r²SCAN gives an O vacancy with added H near the interface of Hf0.5Zr0.5O2/SiO2 on Si(001) (0.1 Å into the amorphous Hf0.5Zr0.5O2 from interface 2, the first interface of SiO2 with Hf0.5Zr0.5O2) (remark: one site in one model; the defect moves or rebonds away from this site; includes a wider rearrangement of the stack; a lower structure may be missing; not checked against measurements) a binding energy (positive if bound) relative to interstitial H 4.8 Å into the amorphous Hf0.5Zr0.5O2 (Fermi level at mid-gap of Si) of -0.29 eV.